Computed values

rhombohedral Bi₄In₄CdS (space group R3m, no. 160) by PET-OMAD-S (machine-learned potential) (remark: without LO-TO splitting) → highest optical phonon frequency at Γ 276 cm⁻¹
Mo4N3 (space group Cmmm) by DFT-PBEsol (remark: without LO-TO splitting) → highest optical phonon frequency at Γ 657 cm⁻¹
rhombohedral SrBaSbCl (space group R3m, no. 160) by DFT-PBEsol (remark: without LO-TO splitting) → highest optical phonon frequency at Γ 130 cm⁻¹
trigonal SnCdPbS₃ (space group P3m1, no. 156) by DFT-HSE06 (remark: without LO-TO splitting) → highest optical phonon frequency at Γ 251 cm⁻¹